Relaxed structures from a DFT study of Sb on N's site at the intrinsic stacking fault on (111) in AlN (F-43m)

They can include metastable forms, forms that only their symmetry keeps from distorting, and reference structures, such as a clean host or a free molecule. Many lattices were held, and may come from another functional. Learned potentials proposed many of the starting structures, and made any amorphous part.

A periodic cell with the fault and a point defect at one site (132 Al, 131 N and 1 Sb atoms), relaxed in r2SCAN:
264
Lattice="9.2651 -5.3492 0 0 10.6984 0 0 0 27.6933" pbc="T T T"
Al 7.721 -2.676 0.014
Al 0.002 -0.002 0.011
Al 3.089 -0.002 0.011
Al 6.178 -0.002 0.014
Al 1.546 2.672 0.011
Al 4.635 2.673 0.014
Al 7.723 2.672 0.014
Al 0.001 5.346 0.014
Al 3.09 5.346 0.014
Al 6.179 5.348 0.014
Al 1.546 8.02 0.014
Al 4.633 8.021 0.014
N 7.72 -2.676 1.901
N 0.002 -0.002 1.897
N 3.089 -0.002 1.897
N 6.177 -0.001 1.901
N 1.546 2.671 1.897
N 4.636 2.674 1.901
N 7.724 2.672 1.901
N 0.001 5.345 1.901
N 3.091 5.346 1.901
N 6.179 5.348 1.901
N 1.546 8.019 1.901
N 4.632 8.021 1.901
Al 4.632 -0.893 2.52
Al 7.72 -0.892 2.525
Al 0.001 1.781 2.518
Al 3.091 1.782 2.518
Al 6.18 1.782 2.525
Al 1.546 4.454 2.52
Al 4.636 4.457 2.525
Al 7.724 4.457 2.52
Al 0.001 7.128 2.525
Al 3.09 7.128 2.525
Al 6.176 7.131 2.525
Al 1.546 9.804 2.518
N 6.174 -3.565 4.414
N 4.629 -0.891 4.406
N 7.718 -0.891 4.414
N 0 1.782 4.405
N 3.092 1.782 4.405
N 6.182 1.784 4.414
N 1.546 4.45 4.406
N 4.639 4.458 4.414
N 7.727 4.458 4.406
N 0.002 7.125 4.414
N 3.089 7.125 4.414
N 1.546 9.803 4.405
Al 7.72 -4.458 5.028
Al 6.169 -1.78 5.034
Al 9.264 -1.784 5.028
Al 1.546 0.89 5.02
Al 4.636 0.892 5.028
Al 7.722 0.89 5.047
Al 3.093 3.565 5.028
Al 6.187 3.569 5.034
Al 1.546 6.229 5.034
Al 4.634 6.239 5.047
Al 0.002 8.911 5.028
Al 3.089 8.911 5.028
N 7.719 -4.453 6.915
N 6.16 -1.774 6.92
N 9.26 -1.785 6.915
N 1.545 0.89 6.905
N 4.637 0.896 6.915
N 7.722 0.89 6.941
N 3.096 3.564 6.915
N 6.196 3.575 6.92
N 1.545 6.218 6.92
N 4.634 6.239 6.941
N 0.005 8.908 6.915
N 3.086 8.908 6.915
Al 7.703 -2.665 7.523
Al 3.092 -0.003 7.521
Al 1.545 2.676 7.521
Al 4.653 2.684 7.523
Al 9.264 5.346 7.521
Al 1.545 8 7.523
Al 6.171 0.004 7.562
Al 7.73 2.676 7.562
Al 0 5.339 7.562
Al 3.091 5.339 7.562
Al 6.184 5.353 7.562
Al 4.626 8.025 7.562
N 7.681 -2.652 9.399
N 0.002 -0.001 9.407
N 3.089 -0.001 9.407
N 1.545 2.673 9.407
N 4.675 2.697 9.399
N 1.545 7.975 9.399
N 6.165 0.009 9.458
N 9.264 -0.018 9.458
N 7.737 2.68 9.458
N 3.092 5.332 9.458
N 6.191 5.358 9.458
N 4.618 8.029 9.458
Al 9.22 -3.54 9.967
Al 3.136 1.809 9.968
Al 1.545 9.752 9.968
Al 6.168 -3.554 10.079
Al 4.619 -0.884 10.087
Al 7.706 -0.891 10.079
Al 6.187 1.795 10.079
Al 1.545 4.44 10.088
Al 4.649 4.458 10.079
Al 7.736 4.465 10.087
Al 0.007 7.116 10.079
Al 3.083 7.116 10.079
N 9.2 -3.529 11.826
N 3.155 1.82 11.826
N 1.545 9.73 11.826
N 6.166 -3.55 11.974
N 4.61 -0.879 11.994
N 7.701 -0.891 11.974
N 6.189 1.799 11.974
N 1.545 4.43 11.994
N 4.653 4.458 11.974
N 7.745 4.47 11.994
N 0.01 7.113 11.974
N 3.08 7.113 11.974
Al 1.545 0.891 12.118
Al 7.722 -4.435 12.603
Al 6.157 -1.772 12.618
Al 9.246 -1.796 12.603
Al 4.633 0.914 12.603
Al 7.722 0.891 12.597
Al 3.109 3.553 12.603
Al 6.197 3.577 12.618
Al 1.545 6.217 12.618
Al 4.633 6.24 12.597
Al 0.021 8.903 12.603
Al 3.069 8.903 12.603
N 6.142 -1.764 14.515
N 9.177 -1.688 14.507
Sb 1.545 0.891 14.471
N 4.76 0.92 14.507
N 7.721 0.891 14.481
N 9.227 3.441 14.507
N 6.212 3.586 14.515
N 3.177 3.661 14.507
N 1.545 6.2 14.515
N 4.633 6.24 14.481
N 7.595 6.269 14.507
N 3.127 8.791 14.507
Al 4.594 -0.87 15.132
Al 7.652 -0.833 15.129
Al 9.249 1.693 15.129
Al 6.263 1.813 15.129
Al 1.544 4.412 15.132
Al 4.702 4.516 15.129
Al 7.76 4.479 15.132
Al 3.105 7.042 15.129
Al 6.091 7.162 15.129
Al 8.903 -3.358 15.296
Al 3.451 1.991 15.296
Al 1.544 9.388 15.296
N 4.619 -0.884 17.033
N 7.705 -0.88 17.026
N 6.196 1.791 17.025
N 9.263 1.762 17.025
N 1.544 4.441 17.033
N 4.649 4.469 17.026
N 7.735 4.465 17.033
N 3.091 7.111 17.025
N 6.158 7.14 17.025
N 9.187 -3.522 17.132
N 3.167 1.827 17.132
N 1.544 9.716 17.132
Al 6.168 -1.779 17.647
Al 1.544 0.891 17.585
Al 6.186 3.571 17.647
Al 1.544 6.229 17.647
Al 9.251 -1.749 17.696
Al 4.67 0.885 17.696
Al 7.721 0.891 17.66
Al 9.242 3.535 17.696
Al 3.103 3.6 17.696
Al 4.633 6.24 17.66
Al 7.684 6.235 17.696
Al 3.112 8.885 17.696
N 6.181 -1.786 19.543
N 1.545 0.89 19.517
N 6.173 3.563 19.543
N 1.545 6.244 19.543
N 4.648 0.883 19.574
N 7.721 0.89 19.551
N -0.001 3.582 19.574
N 3.09 3.582 19.573
N 9.251 3.556 19.574
N 4.633 6.24 19.551
N 7.706 6.232 19.574
N 3.103 8.905 19.573
Al 4.644 -2.679 20.186
Al 7.722 -2.676 20.179
Al 0.004 0.001 20.169
Al 3.086 0.001 20.169
Al 6.186 -0.009 20.186
Al 1.545 2.669 20.169
Al 4.632 2.673 20.179
Al 7.71 2.67 20.186
Al 6.169 5.34 20.186
Al 0.003 5.359 20.186
Al 3.086 5.359 20.186
Al 1.545 8.024 20.179
N 4.638 -2.678 22.071
N 7.722 -2.676 22.068
N 0.003 -0.001 22.061
N 3.088 -0.001 22.061
N 6.181 -0.005 22.071
N 1.545 2.671 22.061
N 4.633 2.673 22.068
N 7.717 2.671 22.071
N 6.174 5.344 22.071
N 0.002 5.352 22.071
N 3.088 5.352 22.071
N 1.545 8.022 22.068
Al 1.545 -0.892 22.686
Al 4.632 -0.893 22.688
Al 7.725 -0.894 22.693
Al 0.002 1.78 22.686
Al 3.088 1.78 22.686
Al 6.175 1.779 22.692
Al 1.545 4.454 22.688
Al 4.631 4.455 22.693
Al 7.723 4.456 22.688
Al 0 7.133 22.692
Al 3.09 7.133 22.692
Al 6.18 7.128 22.692
N 4.633 -0.893 24.575
N 7.723 -0.894 24.578
N 0.001 1.781 24.574
N 3.089 1.781 24.574
N 6.177 1.78 24.578
N 1.545 4.454 24.576
N 4.633 4.455 24.578
N 7.723 4.456 24.575
N 0.001 7.131 24.578
N 3.09 7.131 24.578
N 6.178 7.13 24.578
N 1.545 9.805 24.574
Al 7.723 -4.46 25.198
Al 6.177 -1.785 25.198
Al 1.545 0.889 25.196
Al 4.633 0.889 25.198
Al 7.722 0.889 25.199
Al 0.001 3.563 25.198
Al 3.089 3.563 25.198
Al 6.179 3.564 25.198
Al 1.545 6.238 25.198
Al 4.634 6.238 25.199
Al 0.002 8.914 25.198
Al 3.089 8.914 25.198
N 7.723 -4.459 27.085
N 6.177 -1.785 27.085
N 1.546 0.889 27.082
N 4.634 0.89 27.085
N 7.722 0.889 27.086
N 0.001 3.563 27.085
N 3.09 3.563 27.085
N 6.179 3.564 27.085
N 1.546 6.237 27.085
N 4.634 6.238 27.086
N 0.002 8.913 27.085
N 3.089 8.913 27.085

A periodic cell with the fault and a point defect at one site (132 Al, 131 N and 1 Sb atoms), relaxed in r2SCAN:
264
Lattice="9.2651 -5.3492 0 0 10.6984 0 0 0 27.6933" pbc="T T T"
Al 4.634 -2.674 0.02
Al 7.722 -2.676 0.02
Al 3.089 0.001 0.025
Al 6.179 -0.001 0.02
Al 1.546 2.674 0.025
Al 4.632 2.674 0.025
Al 7.721 2.673 0.021
Al 0.002 5.349 0.02
Al 6.176 5.349 0.021
Al 3.089 5.351 0.02
Al 1.544 8.025 0.02
Al -0.001 10.697 0.02
N 4.634 -2.674 1.91
N 7.722 -2.675 1.91
N 0 -0.001 1.909
N 3.089 0.001 1.913
N 6.178 -0.001 1.909
N 1.545 2.674 1.913
N 4.632 2.674 1.913
N 7.721 2.674 1.91
N 0.001 5.349 1.91
N 6.177 5.349 1.91
N 3.089 5.35 1.909
N 1.544 8.024 1.91
Al 6.177 -3.566 2.533
Al 1.544 -0.891 2.534
Al 4.634 -0.891 2.534
Al 7.722 -0.892 2.533
Al 0.001 1.783 2.534
Al 3.089 1.783 2.537
Al 6.177 1.782 2.534
Al 1.545 4.458 2.534
Al 4.633 4.458 2.534
Al 7.721 4.457 2.533
Al 0.001 7.132 2.533
Al 3.089 7.133 2.533
N 6.177 -3.566 4.422
N 1.545 -0.891 4.423
N 4.633 -0.891 4.423
N 7.722 -0.892 4.423
N 0.001 1.783 4.423
N 3.089 1.783 4.426
N 6.177 1.783 4.423
N 1.545 4.457 4.423
N 4.633 4.457 4.423
N 7.721 4.457 4.423
N 0 7.132 4.422
N 3.089 7.133 4.423
Al 7.722 -4.457 5.045
Al 3.089 -1.782 5.047
Al 6.177 -1.783 5.045
Al 1.544 0.891 5.048
Al 4.633 0.892 5.048
Al 7.721 0.892 5.045
Al 0.001 3.566 5.047
Al 3.089 3.566 5.048
Al 6.177 3.566 5.047
Al 1.545 6.24 5.045
Al 4.633 6.24 5.045
Al 0.001 8.915 5.045
N 7.723 -4.456 6.934
N 3.089 -1.783 6.937
N 6.175 -1.782 6.933
N 1.545 0.892 6.937
N 4.633 0.892 6.937
N 7.72 0.893 6.933
N 0.001 3.566 6.937
N 3.089 3.566 6.937
N 6.177 3.566 6.937
N 1.544 6.238 6.933
N 4.634 6.238 6.933
N 0.003 8.916 6.934
Al 7.718 -2.672 7.556
Al 0 0 7.558
Al 3.089 0.001 7.56
Al 6.177 0 7.558
Al 9.262 0.002 7.557
Al 1.545 2.674 7.56
Al 4.632 2.674 7.56
Al 7.725 2.677 7.557
Al 3.089 5.35 7.558
Al 6.181 5.351 7.557
Al 1.545 8.02 7.557
Al 4.632 8.02 7.557
N 7.713 -2.668 9.443
N 0.002 0.001 9.447
N 6.176 0.001 9.447
N 9.255 0.004 9.443
N 7.73 2.681 9.443
N 3.089 5.347 9.447
N 6.187 5.353 9.443
N 1.546 8.013 9.443
N 4.631 8.013 9.443
N 3.089 0.001 9.452
N 1.545 2.674 9.452
N 4.632 2.674 9.452
Al 6.177 -3.566 10.078
Al 9.252 -3.56 10.058
Al 4.634 -0.907 10.058
Al 7.718 -0.89 10.08
Al 3.089 1.783 10.076
Al 6.191 1.79 10.058
Al 1.532 4.466 10.058
Al 4.646 4.466 10.058
Al 7.724 4.459 10.08
Al 0 7.132 10.078
Al 3.089 7.128 10.08
Al 1.544 9.792 10.058
N 9.237 -3.555 11.936
N 4.637 -0.922 11.936
N 6.205 1.795 11.936
N 1.52 4.476 11.936
N 4.657 4.476 11.936
N 1.541 9.776 11.936
N 6.177 -3.566 11.969
N 7.721 -0.892 11.974
N 3.089 1.783 12.004
N 7.721 4.457 11.974
N 0 7.132 11.969
N 3.089 7.132 11.974
Al 1.48 0.854 12.509
Al 4.697 0.854 12.509
Al 3.089 3.64 12.509
Al 3.089 -1.781 12.602
Al 6.183 -1.789 12.602
Al 7.729 0.889 12.602
Al 0.002 3.565 12.602
Al 6.175 3.565 12.602
Al 9.26 3.56 12.602
Al 1.542 6.248 12.603
Al 4.635 6.248 12.602
Al 7.713 6.239 12.602
N 1.468 0.847 14.35
N 4.71 0.847 14.35
N 3.089 3.655 14.351
N 3.089 -1.759 14.5
N 6.192 -1.789 14.485
N 7.734 0.881 14.485
N 0.022 3.554 14.5
N 6.156 3.554 14.5
N 9.251 3.561 14.485
N 7.709 6.23 14.485
N 1.547 6.256 14.485
N 4.63 6.256 14.485
Al 3.089 1.783 14.556
Al 6.177 -3.566 15.107
Al 1.525 -0.881 15.112
Al 4.653 -0.881 15.112
Al 7.737 -0.901 15.111
Al -0.001 1.761 15.112
Al 6.178 1.761 15.112
Al 7.706 4.448 15.111
Al 1.563 4.47 15.112
Al 4.614 4.47 15.112
Al 0 7.132 15.107
Al 3.089 7.15 15.111
Sb 3.089 1.782 16.943
N 6.177 -3.567 16.992
N 9.14 -3.599 17.012
N 4.724 -0.984 17.012
N 7.759 -0.914 17.004
N 6.303 1.75 17.012
N 7.684 4.436 17.004
N 1.51 4.582 17.012
N 4.668 4.582 17.012
N 0.001 7.132 16.992
N 3.089 7.175 17.004
N 1.454 9.714 17.012
Al 6.252 -1.836 17.63
Al 3.089 -1.739 17.619
Al 7.805 0.853 17.63
Al 0.039 3.544 17.619
Al 6.139 3.544 17.619
Al 9.191 3.513 17.63
Al 7.639 6.202 17.63
Al 1.536 6.331 17.63
Al 4.642 6.331 17.63
Al 1.197 0.691 17.809
Al 4.981 0.691 17.809
Al 3.089 3.967 17.809
N 3.089 -1.76 19.521
N 6.209 -1.792 19.535
N 7.744 0.868 19.535
N 0.021 3.554 19.521
N 6.157 3.554 19.522
N 9.234 3.557 19.535
N 7.699 6.217 19.535
N 1.553 6.272 19.535
N 4.625 6.272 19.535
N 1.469 0.848 19.659
N 4.708 0.848 19.659
N 3.089 3.653 19.659
Al 7.744 -2.694 20.157
Al 4.639 -2.646 20.157
Al 3.089 0.003 20.181
Al 6.241 -0.037 20.241
Al 1.547 2.673 20.181
Al 4.631 2.673 20.181
Al 7.7 2.655 20.158
Al 0.028 5.339 20.157
Al 6.15 5.339 20.157
Al 9.202 5.312 20.241
Al 3.089 5.423 20.241
Al 1.54 8.052 20.157
N 4.636 -2.661 22.053
N 7.732 -2.684 22.052
N 3.089 0 22.077
N 6.206 -0.017 22.108
N 1.545 2.674 22.077
N 4.633 2.674 22.078
N 7.711 2.665 22.053
N 0.014 5.344 22.052
N 6.165 5.344 22.053
N 9.237 5.332 22.108
N 3.089 5.382 22.108
N 1.543 8.037 22.052
Al 6.178 -3.566 22.674
Al 1.541 -0.887 22.697
Al 4.637 -0.887 22.697
Al 7.747 -0.907 22.701
Al 0.003 1.777 22.697
Al 3.089 1.783 22.698
Al 6.175 1.777 22.697
Al 7.696 4.443 22.701
Al 1.551 4.458 22.697
Al 4.627 4.458 22.697
Al 0.001 7.132 22.674
Al 3.089 7.161 22.701
N 6.177 -3.566 24.567
N 1.543 -0.891 24.585
N 4.635 -0.891 24.585
N 7.733 -0.898 24.585
N 0 1.781 24.585
N 3.089 1.783 24.587
N 6.178 1.781 24.585
N 1.546 4.458 24.585
N 4.632 4.458 24.585
N 7.711 4.451 24.585
N 0.001 7.132 24.567
N 3.089 7.144 24.585
Al 3.089 -1.776 25.21
Al 6.181 -1.785 25.199
Al 1.545 0.891 25.207
Al 4.633 0.891 25.207
Al 7.725 0.889 25.2
Al 0.007 3.562 25.21
Al 3.089 3.566 25.207
Al 6.171 3.562 25.21
Al 9.262 3.564 25.2
Al 1.546 6.244 25.199
Al 4.633 6.244 25.199
Al 7.719 6.238 25.199
N 3.089 -1.781 27.096
N 6.179 -1.784 27.089
N 1.545 0.891 27.095
N 4.634 0.891 27.095
N 7.724 0.891 27.089
N 0.003 3.565 27.096
N 3.089 3.566 27.095
N 6.175 3.565 27.096
N 1.545 6.242 27.089
N 4.634 6.242 27.089
N 7.72 6.24 27.089
N -0.001 8.914 27.089

A periodic cell with the fault and a point defect at one site (132 Al, 131 N and 1 Sb atoms), relaxed in r2SCAN:
264
Lattice="9.2651 -5.3492 0 0 10.6984 0 0 0 27.6933" pbc="T T T"
Al 7.72 -2.673 0.009
Al 0.003 0.002 0.005
Al 3.09 0 0.004
Al 6.176 0.001 0.005
Al 1.545 2.676 0.004
Al 4.634 2.676 0.004
Al 7.724 2.676 0.009
Al 3.089 5.347 0.005
Al -0.001 5.351 0.008
Al 6.18 5.351 0.009
Al 1.545 8.022 0.009
Al 4.634 8.022 0.009
N 7.719 -2.672 1.898
N 0.006 0.003 1.891
N 3.09 -0.001 1.891
N 6.174 0.003 1.891
N 9.263 0.002 1.897
N 1.544 2.676 1.891
N 4.636 2.676 1.891
N 7.726 2.678 1.898
N 3.09 5.345 1.891
N 6.182 5.351 1.898
N 1.546 8.02 1.898
N 4.634 8.02 1.898
Al 6.178 -3.566 2.528
Al 1.547 -0.893 2.513
Al 4.634 -0.893 2.513
Al 7.715 -0.887 2.517
Al 0 1.785 2.513
Al 3.09 1.784 2.508
Al 6.18 1.785 2.513
Al 1.543 4.459 2.513
Al 4.636 4.459 2.513
Al 7.73 4.463 2.517
Al 0.002 7.133 2.528
Al 3.09 7.124 2.517
N 6.179 -3.566 4.421
N 1.549 -0.895 4.401
N 4.631 -0.896 4.401
N 7.706 -0.881 4.403
N -0.001 1.789 4.401
N 3.09 1.784 4.394
N 6.181 1.789 4.401
N 1.54 4.458 4.401
N 4.64 4.458 4.401
N 7.739 4.468 4.404
N 0.002 7.133 4.421
N 3.09 7.114 4.403
Al 7.728 -4.452 5.044
Al 6.172 -1.781 5.044
Al 9.249 -1.772 5.009
Al 1.544 0.891 5.01
Al 4.637 0.891 5.01
Al 7.718 0.897 5.044
Al 3.09 3.569 5.01
Al 6.197 3.577 5.01
Al 1.545 6.235 5.044
Al 4.636 6.235 5.044
Al 0.009 8.918 5.044
Al 3.09 8.895 5.009
N 7.733 -4.448 6.938
N 6.166 -1.779 6.938
N 9.228 -1.76 6.886
N 1.547 0.893 6.899
N 4.634 0.893 6.899
N 7.713 0.901 6.938
N 3.091 3.566 6.899
N 6.218 3.59 6.887
N 1.543 6.229 6.938
N 4.638 6.229 6.938
N 0.015 8.92 6.938
N 3.09 8.871 6.886
Al 3.09 -0.054 7.462
Al 1.498 2.703 7.461
Al 4.683 2.703 7.462
Al 7.714 -2.664 7.563
Al 0.01 0.005 7.567
Al 6.171 0.005 7.567
Al 9.254 0.003 7.563
Al 7.732 2.685 7.563
Al 3.09 5.341 7.567
Al 6.192 5.352 7.564
Al 1.551 8.012 7.563
Al 4.63 8.012 7.563
N 3.09 -0.077 9.326
N 1.478 2.714 9.326
N 4.702 2.714 9.326
N 7.716 -2.665 9.458
N 0.009 0.004 9.468
N 6.172 0.004 9.467
N 9.256 0.002 9.458
N 7.729 2.684 9.458
N 3.09 5.342 9.467
N 6.19 5.351 9.458
N 1.55 8.014 9.458
N 4.63 8.014 9.458
Al 3.09 1.784 9.601
Al 6.179 -3.565 10.081
Al 9.264 -3.563 10.088
Al 4.634 -0.895 10.088
Al 7.719 -0.889 10.1
Al 6.182 1.786 10.088
Al 1.542 4.46 10.088
Al 4.638 4.46 10.088
Al 7.727 4.46 10.1
Al 0.002 7.133 10.081
Al 3.09 7.129 10.099
Al 1.547 9.803 10.088
Sb 3.09 1.783 11.949
N 6.178 -3.566 11.972
N 9.136 -3.573 12
N 4.706 -1.001 12.001
N 7.741 -0.902 12.005
N 6.309 1.776 12.001
N 7.704 4.447 12.005
N 1.487 4.575 12
N 4.693 4.575 12.001
N 0.001 7.133 11.972
N 3.09 7.154 12.005
N 1.474 9.698 12.001
Al 3.09 -1.761 12.643
Al 6.238 -1.844 12.63
Al 7.805 0.871 12.63
Al 9.207 3.506 12.63
Al 0.02 3.556 12.643
Al 6.16 3.556 12.643
Al 7.64 6.22 12.63
Al 1.523 6.323 12.63
Al 4.657 6.323 12.63
Al 1.182 0.682 12.772
Al 4.998 0.682 12.771
Al 3.09 3.986 12.771
N 3.09 -1.774 14.536
N 6.193 -1.795 14.524
N 7.739 0.885 14.524
N 0.009 3.562 14.536
N 6.171 3.562 14.536
N 9.252 3.555 14.524
N 7.705 6.234 14.524
N 1.543 6.26 14.524
N 4.637 6.259 14.524
N 1.467 0.846 14.617
N 4.712 0.846 14.617
N 3.09 3.657 14.617
Al 7.727 -0.894 15.15
Al 3.09 1.783 15.063
Al 7.717 4.455 15.15
Al 3.09 7.138 15.149
Al 6.178 -3.566 15.159
Al 9.231 -3.559 15.19
Al 4.645 -0.926 15.19
Al 6.214 1.79 15.19
Al 1.522 4.485 15.19
Al 4.658 4.485 15.19
Al 0.001 7.133 15.158
Al 1.534 9.773 15.19
N 6.177 -3.566 17.039
N 7.717 -0.889 17.036
N 3.089 1.783 16.987
N 7.726 4.46 17.036
N 0.001 7.132 17.039
N 3.089 7.127 17.035
N 9.25 -3.557 17.06
N 4.633 -0.91 17.06
N 6.193 1.793 17.06
N 1.529 4.467 17.06
N 4.649 4.467 17.06
N 1.545 9.788 17.06
Al 1.549 0.894 17.629
Al 4.629 0.894 17.629
Al 3.089 3.561 17.629
Al 6.181 -1.786 17.664
Al 9.256 -1.778 17.67
Al 7.726 0.89 17.664
Al 6.187 3.572 17.67
Al 9.262 3.563 17.664
Al 1.544 6.246 17.664
Al 4.634 6.245 17.664
Al 7.717 6.24 17.664
Al 3.089 8.905 17.67
N 1.547 0.893 19.529
N 4.631 0.893 19.529
N 3.089 3.564 19.529
N 6.179 -1.785 19.551
N 9.261 -1.781 19.555
N 7.724 0.891 19.551
N 6.181 3.568 19.555
N 9.263 3.564 19.551
N 1.544 6.243 19.551
N 4.633 6.243 19.551
N 7.719 6.24 19.551
N 3.089 8.911 19.555
Al 4.633 -2.674 20.177
Al 7.721 -2.675 20.177
Al 0.004 0.002 20.165
Al 3.089 0.002 20.16
Al 6.173 0.002 20.165
Al 1.546 2.674 20.16
Al 4.631 2.674 20.16
Al 7.721 2.674 20.177
Al 0.001 5.35 20.177
Al 3.089 5.345 20.165
Al 6.176 5.35 20.177
Al 1.544 8.024 20.177
N 4.633 -2.675 22.063
N 7.72 -2.675 22.063
N 0.002 0.001 22.055
N 3.088 0.001 22.051
N 6.174 0.001 22.055
N 1.545 2.674 22.051
N 4.632 2.674 22.052
N 7.722 2.675 22.064
N -0.001 5.35 22.063
N 3.088 5.347 22.055
N 6.177 5.35 22.064
N 1.544 8.023 22.063
Al 6.177 -3.566 22.686
Al 1.546 -0.89 22.68
Al 4.631 -0.891 22.679
Al 7.718 -0.89 22.682
Al 0.002 1.784 22.679
Al 3.088 1.783 22.675
Al 6.175 1.784 22.68
Al 1.544 4.456 22.679
Al 4.632 4.456 22.68
Al 7.723 4.459 22.682
Al 0 7.132 22.686
Al 3.088 7.13 22.682
N 6.177 -3.566 24.573
N 1.546 -0.891 24.568
N 4.632 -0.891 24.568
N 7.719 -0.89 24.57
N 0.001 1.784 24.568
N 3.089 1.783 24.564
N 6.177 1.784 24.568
N 1.544 4.457 24.568
N 4.633 4.457 24.568
N 7.723 4.459 24.57
N 0 7.133 24.573
N 3.089 7.13 24.57
Al 7.722 -4.456 25.192
Al 3.089 -1.784 25.191
Al 6.176 -1.783 25.192
Al 1.546 0.892 25.188
Al 4.632 0.892 25.188
Al 7.72 0.893 25.192
Al -0.001 3.567 25.19
Al 3.089 3.565 25.188
Al 6.179 3.567 25.191
Al 1.544 6.239 25.192
Al 4.633 6.24 25.192
Al 0.002 8.916 25.192
N 7.723 -4.456 27.08
N 3.089 -1.785 27.079
N 6.176 -1.782 27.079
N 1.546 0.893 27.075
N 4.633 0.893 27.075
N 7.721 0.893 27.08
N -0.001 3.567 27.079
N 3.09 3.565 27.075
N 6.18 3.568 27.079
N 1.545 6.24 27.079
N 4.634 6.239 27.08
N 0.003 8.916 27.08
